First-principles data

| Compound | Space group | System | Functional | Result |
|---|---|---|---|---|
| ScMg2Hf | P4mm, #99 | - | r2SCAN | permittivity at 633 nm (ε1) -3.1; permittivity at 633 nm (ε2) 25 |
| Tl3Cu2Br2Cl5 | I4/mmm, #139 | - | r2SCAN+U+rVV10 | states at the Fermi level per eV per atom of its element (Tl 6s) 0.026; states at the Fermi level per eV per atom of its element (Tl 6p) 0.005; states at the Fermi level per eV per atom of its element (Cu 3d) 0.35; states at the Fermi level per eV per atom of its element (Br 4p) 0.12; states at the Fermi level per eV per atom of its element (Cl 3p) 0.16 |
| SrMg6Au4 | P-6m2, #187 | - | r2SCAN | computed band gap 0.0 eV |
| EuRu2GeAs | I4mm | 99Ru Mössbauer spectrum | r2SCAN | isomer shift against Ru metal (Ru) -0.52 mm/s; quadrupole coupling (Ru) 0.24 mm/s; field gradient Vzz (Ru) 3.04 ×10²¹ V/m²; field gradient's asymmetry (Ru) 0.31 |
| Th2CuC2 | I4/mmm, #139 | - | r2SCAN | band centre from the Fermi level (filled shells, C 2p) -2.39 eV |
| CdGaCrO4 | Imma, #74 | - | r2SCAN+U | field gradient Vzz (Cr) -2.30 ×10²¹ V/m²; field gradient's asymmetry (Cr) 0.01; quadrupole coupling size (Cr) 8.34 MHz; highest NQR line (Cr) 4.17 MHz |
| Sc3O2F5 | Pnma, #62 | - | r2SCAN | mean Bader charge (Sc) 2.19 e; mean Bader charge (O) -1.32 e; mean Bader charge (F) -0.79 e |
| SrLa2Ni2 | P4/mbm, #127 | - | r2SCAN | states at the Fermi level 0.95 per eV per atom |
| PtBr3 | R-3, #148 | - | r2SCAN+rVV10 | electron density of states mass 3.5 m_e; effective density of conduction states at 300 K 1.6e+20 per cm³; distance to the next conduction band 0.10 eV; hole mass 12 m_e; hole density of states mass 11 m_e; effective density of valence states at 300 K 9.2e+20 per cm³ |
| C4H8N10O4 | P21/c | - | r2SCAN+rVV10 | gap slope with pressure -28.8 meV/GPa; computed gap slope with log volume 0.50 eV; computed least direct gap slope with log volume 0.50 eV; hydrostatic bulk modulus 17.2 GPa |
| CsCr2TiO8 | C2/m | - | r2SCAN+U | volume 17 Å³/atom |
| RuCuAl2 | P4/mmm, #123 | - | r2SCAN | field gradient Vzz (Ru) 3.73 ×10²¹ V/m²; field gradient's asymmetry (Ru) 0.00; quadrupole coupling size (Ru) 41.5 MHz; highest NQR line (Ru) 12.4 MHz; field gradient Vzz (Cu) -4.87 ×10²¹ V/m²; field gradient's asymmetry (Cu) 0.00 |
| HfTi2Ni2Pd2As4 | Pm, #6 | - | r2SCAN | mean Bader charge (Hf) 1.74 e; mean Bader charge (Ti) 1.44 e; mean Bader charge (Ni) -0.14 e; mean Bader charge (Pd) -0.46 e; mean Bader charge (As) -0.85 e |
| PbFCl-type EuBrF | P4/nmm | - | r2SCAN shifted to the HSE06 gap | refractive index at long wavelengths 1.84; electronic permittivity 3.37; refractive index at 589 nm 1.88; birefringence at long wavelengths 0.041; birefringence at 589 nm 0.048; Abbe number 27 |
| Ni2MnSi | I-4m2, #119 | - | r2SCAN | energy of formation -0.4 eV/atom |
| Sr6RhPt | Amm2, #38 | - | r2SCAN+rVV10 | elastic constant (C44) 14.5 GPa; elastic constant (C55) 8.8 GPa; elastic constant (C66) 15.2 GPa |
| Pd5ZnP | P4/mmm, #123 | - | r2SCAN | absorption of a small sphere in water (400 to 700 nm) 15 μm²/μm³; absorption of a small sphere in water (700 to 1350 nm) 4.4 μm²/μm³ |
| BaZrIr | P4/nmm, #129 | - | r2SCAN | mean interband ε2 from 800 to 2500 nm 20 |
| KH2SCl | Pmma, #51 | - | r2SCAN+rVV10 | field gradient Vzz (Cl) 0.87 ×10²¹ V/m²; field gradient's asymmetry (Cl) 0.58; quadrupole coupling size (Cl) 1.71 MHz; highest NQR line (Cl) 0.901 MHz |
| Pd3PtSi4 | Pm, #6 | - | r2SCAN | energy of formation -0.6 eV/atom |
| Zn2PdF6 | P-31m | - | r2SCAN | shear modulus 33.1 GPa; Young's modulus 89.5 GPa; Poisson ratio 0.35; density 5.31 g/cm³; hydrostatic bulk modulus 95.8 GPa; universal anisotropy index 1.0 |
| LaSc5Zn4 | P4/mmm, #123 | - | r2SCAN | width of hyperbolic range 0.00 eV; mean interband ε2 from 800 to 2500 nm 24 |
| Ta4Nb5Pt2 | C2/m, #12 | - | r2SCAN | reflectance (450 nm) 58 %; reflectance (550 nm) 63 %; reflectance (633 nm) 65 %; reflectance (650 nm) 66 % |
| Rb3AgCu2Cl8 | C2/m, #12 | - | r2SCAN+U+rVV10 | volume 28 Å³/atom |
| Ga2Te3 | Cm, #8 | - | r2SCAN+rVV10 | nearest neighbours (Ga–Te) 2.58 Å |
| CsCrBr3 | C2/c, #15 | - | r2SCAN+U+rVV10 | net moment 0.0 μB/atom |
| Y3IrPdAgIn3 | P-6, #174 | - | r2SCAN | plasma frequency 3.45 eV; rms Fermi velocity 4.38 ×10⁵ m/s; resistivity times mean free path 21.1 ×10⁻¹⁶ Ω m²; lowest plasma frequency 2.67 eV; highest plasma frequency 4.64 eV; resistivity times mean free path along best axis 12.4 ×10⁻¹⁶ Ω m² |
| YRh3In2 | P-3m1, #164 | - | r2SCAN | shear modulus 60.9 GPa; Young's modulus 161 GPa; Poisson ratio 0.32; density 9.94 g/cm³; hydrostatic bulk modulus 150 GPa; universal anisotropy index 0.28 |
| K3La3PtO8 | R-3m, #166 | - | r2SCAN | electron mass (in the ab plane) 1.0 m_e; electron mass (along c) 1.3 m_e |
| LaP2 | P21/c | - | r2SCAN | bulk modulus 74 GPa |
| Sc2FeAuC | P4/mmm, #123 | - | r2SCAN | bulk modulus 130 GPa |
| Y2RhPdGa4 | Amm2, #38 | - | r2SCAN | computed band gap 0.0 eV |